## non-crystalline In–Ga–Zn oxide with [In]:[Ga]:[Zn] = 2:1:3, O atom (bonded to 1 In, 1 Ga and 2 Zn; 2.46 Å from the defect) at an O vacancy with one H 2.6 Å away (charge -1; as H on metal; the missing O was bonded to 3 In and 1 Zn; the metals nearest to the vacant site are In at 1.8 Å, Zn at 2.3 Å, In at 2.3 Å, In at 2.6 Å and Zn at 2.8 Å)
r2SCAN results
remark: not checked against measurements; a learned potential made the glass; it may ionize in a larger cell; metals trap two of the electrons, and in HSE06 such forms are almost never as stable as charge +1; without the cell's charged background, about 0.2 eV higher per unit of positive charge; with the core hole its sign may differ
ΔE_B(O 1s, initial state) with respect to the pristine-film O average: 0.36 eV
initial-state O 1s core-level binding energy shift relative to the same atom in the defect-free structure: -0.28 eV

## In-Ga-O in the amorphous phase (In:Ga at. ratio 1:5), O atom (bonded to 3 Ga; 3.46 Å from the defect) at an O vacancy (charge +2; the missing O was bonded to 3 Ga; nearest metals Ga at 2.1 Å, Ga at 2.5 Å, Ga at 2.8 Å, Ga at 3.1 Å and Ga at 3.2 Å)
r2SCAN results
remark: not checked against measurements; a learned potential made the glass; without the cell's charged background, about 0.2 eV higher per unit of positive charge; with the core hole its sign may differ
ΔE_B(O 1s, initial state) with respect to the pristine-film O average: -0.45 eV
initial-state O 1s core-level binding energy shift relative to the same atom in the defect-free structure: -0.14 eV

## amorphous In-Zn oxide (In:Zn = 2:1), O atom (bonded to 4 In and 1 Zn; 3.06 Å from the defect) at interstitial H (charge -1; as H on metal; nearest metals In at 1.9 Å, In at 1.9 Å, In at 2.5 Å, In at 3.1 Å and In at 3.4 Å)
r2SCAN results
remark: not checked against measurements; a learned potential made the glass; the structure isn't a minimum in HSE06; usually not the lowest form at this charge; includes a lasting rearrangement of the glass; without the cell's charged background, about 0.2 eV higher per unit of positive charge; with the core hole its sign may differ
ΔE_B(O 1s, initial state) with respect to the pristine-film O average: 0.19 eV
initial-state O 1s core-level binding energy shift relative to the same atom in the defect-free structure: 0.12 eV

## In-Zn-O in the amorphous phase (In:Zn at. ratio 1:3), O atom (bonded to 3 In; 3.42 Å from the defect) at an O vacancy holding one H (charge +1; as H on metal; the missing O was bonded to 3 In and 1 Zn; nearest metals In at 2.0 Å, In at 2.3 Å, Zn at 2.6 Å, In at 2.7 Å and In at 3.6 Å)
r2SCAN results
remark: not checked against measurements; a learned potential made the glass; without the cell's charged background, about 0.2 eV higher per unit of positive charge; with the core hole its sign may differ
ΔE_B(O 1s, initial state) with respect to the pristine-film O average: -0.34 eV
initial-state O 1s core-level binding energy shift relative to the same atom in the defect-free structure: 0.18 eV

## non-crystalline In–Ga–Zn oxide with [In]:[Ga]:[Zn] = 3:2:1, O atom (bonded to 1 In and 2 Ga; 3.11 Å from the defect) at an O vacancy (charge 0; the missing O was bonded to 1 In and 2 Ga; nearest metals Ga at 1.5 Å, Ga at 1.7 Å, In at 2.7 Å, Ga at 3.3 Å and Zn at 3.6 Å)
r2SCAN results
remark: not checked against measurements; a learned potential made the glass; with the core hole its sign may differ
ΔE_B(O 1s, initial state) with respect to the pristine-film O average: -0.23 eV
initial-state O 1s core-level binding energy shift relative to the same atom in the defect-free structure: -0.10 eV

## non-crystalline In–Ga–Zn oxide with [In]:[Ga]:[Zn] = 1:2:1, O atom (bonded to 2 Ga and 2 Zn; 2.64 Å from the defect) at an O vacancy (charge +2; the missing O was bonded to 2 Ga and 1 Zn; nearest metals Ga at 1.9 Å, Zn at 2.3 Å, Ga at 2.6 Å, Zn at 3.2 Å and Zn at 3.2 Å)
r2SCAN results
remark: not checked against measurements; a learned potential made the glass; without the cell's charged background, about 0.2 eV higher per unit of positive charge; with the core hole its sign may differ
ΔE_B(O 1s, initial state) with respect to the pristine-film O average: 1.28 eV
initial-state O 1s core-level binding energy shift relative to the same atom in the defect-free structure: 0.50 eV

## non-crystalline In–Ga–Zn oxide with [In]:[Ga]:[Zn] = 1:4:1, O atom (bonded to 2 Ga and 1 Zn; 3.22 Å from the defect) at interstitial H (charge +1; as a hydroxyl; nearest metals Zn at 2.4 Å, Ga at 2.5 Å, Ga at 2.5 Å, In at 2.7 Å and In at 2.8 Å)
r2SCAN results
remark: not checked against measurements; a learned potential made the glass; without the cell's charged background, about 0.2 eV higher per unit of positive charge; with the core hole its sign may differ
ΔE_B(O 1s, initial state) with respect to the pristine-film O average: -0.23 eV
initial-state O 1s core-level binding energy shift relative to the same atom in the defect-free structure: 0.15 eV

## amorphous InGaZnO4 quenched at 270 K/ps, O atom (bonded to 2 Ga and 1 Zn; 2.99 Å from the defect) at an O vacancy with one H 3.5 Å away (charge -1; as H on metal; the missing O was bonded to 1 In and 3 Zn; the metals nearest to the vacant site are In at 1.6 Å, In at 1.8 Å, Zn at 2.0 Å, Zn at 3.6 Å and In at 3.9 Å)
r2SCAN results
remark: not checked against measurements; a learned potential made the glass; metals trap two of the electrons, and in HSE06 such forms are almost never as stable as charge +1; includes a lasting rearrangement of the glass; without the cell's charged background, about 0.2 eV higher per unit of positive charge; with the core hole its sign may differ
ΔE_B(O 1s, initial state) with respect to the pristine-film O average: 0.49 eV
initial-state O 1s core-level binding energy shift relative to the same atom in the defect-free structure: -0.08 eV